Calculated properties

| crystal | system | theory | remark | result |
|---|---|---|---|---|
| O_i in a-InGaZnO4 | at a site where it rests at charge 0 as a peroxide ion, with O bonded to Ga at 1.86 Å, and O bonded to Zn at 2.01 Å, In at 2.15 Å | HSE06 | a learned potential made the glass; not checked against measurements, and a related check on crystals missed; the RPA puts such levels lower in energy; one site in one model | (-2/0) defect level below the bottom of the conduction band 0.94 eV |
| amorphous HfO2 with 6.7 OH per nm² | reaction O-[C3H9Si]* + MoCl5 → O-MoCl4* + [C3H9Si]Cl at a full inhibitor layer of (dimethylamino)trimethylsilane (bound by SiMe3(NMe2) + H* → SiC3H9* + C2H7N; 2.5 per nm²), less one molecule per cell,, 1.19 nm² cell, gas at 10 Pa | transition-state theory on HSE06-D3(BJ)//r2SCAN+rVV10 | not checked against measurements; one patch of a glass that a learned potential made; other bonds change too; with estimated vibrations | log10 of the net turnover frequency in s⁻¹ at 250 °C, neglecting competing reactions -11.3; log10 of the net turnover frequency in s⁻¹ at 400 °C, neglecting competing reactions -5.9; log10 of the net turnover frequency in s⁻¹ at 550 °C, neglecting competing reactions -2.5 |
| bare Ru(0001) surface | reaction AlH3(NMe3) → AlH2(NMe3)* + H* (AlH3(NMe3) = trihydrido(trimethylamine)aluminium) at a full inhibitor layer of aniline (bound by aniline → C6H6N* + ½ H2; 1.9 per nm²), 1.57 nm² cell, gas at 10 Pa | transition-state theory on rev-vdW-DF2//r2SCAN+rVV10 | not checked against measurements; with estimated vibrations | activation energy for reaction out of the adsorbed state from the Arrhenius equation at 250 °C 0.21 eV; decadic logarithm of the rate coefficient in s⁻¹ for reaction out of the adsorbed state at 250 °C 11.1; log10 of the reactive sticking probability at 250 °C 0.0 |
| splitting of CC(O)CHCO* into co-products CHC(C)O* and CO* on the (111) face of molybdenum | - | harmonic transition-state theory on RPBE//rev-vdW-DF2 | - | log₁₀ of the forward rate constant k_f (s⁻¹) at 200 °C 5.0; log₁₀ of the forward rate constant k_f (s⁻¹) at 300 °C 6.4; log₁₀ of the forward rate constant k_f (s⁻¹) at 400 °C 7.4; log10 of the reverse reaction rate per site in s⁻¹ at unit coverages and 300 °C 4.4 |